DFT results

SCAN predicts that SnGeSi18 (space group Cm, #8) (remark: doubtful) has an effective mass of electrons of 0.27 m_e.

r²SCAN predicts that P substituting for Te (site 4 of 5) in W2Mo2Te5SSe2 (space group Cm) (1 in 10) has a computed widest gap in the density of states around EF of 0.439 eV and a computed highest occupied to lowest unoccupied eigenvalue gap of 0.000 eV.

LAK gives the (010) surface of SnGeO4 (space group Cmmm) (6.6 Å film) an IP of 8.09 eV.

rVV10 gives a sheet of ScSbSeTe2 (space group R3m) (2 layers) (remark: doubtful) an electron affinity χ of 4.26 eV.

PBEsol predicts that the Zr_In defect in rh-In2O3 (substitution level 1/12) has an a of 5.538 angstrom, a lattice parameter c of 14.61 angstrom, a mean distance between the dopant and its 6 nearest neighbours of 2.126 angstrom and an atomic volume change ΔΩ/Ω0 of 1.163 %.

PET-MAD-S 1.6 (machine-learned potential) gives the Cu2CdSn (11-20) surface (space group P-6m2, #187) (slab thickness = 6.3 Å) a specific surface energy of 0.93 J m⁻².

vdW-DF-cx gives the Sb_Zr defect in K2NiF4-type Ba2ZrO4 (substitution level 1/5) (remark: doubtful: it includes the strain energy of another functional's geometry) a substitution energy E_sub of 7.70 eV.

r²SCAN predicts that ZrTiNb (space group P-6m2, #187) has a density of states within about 0.4 eV of the Fermi energy of 1.286 states/eV per atom and an alloy formation enthalpy from the P-6m2 parent compounds ZrTi2 and ZrNb2 of 32.66 meV atom⁻¹.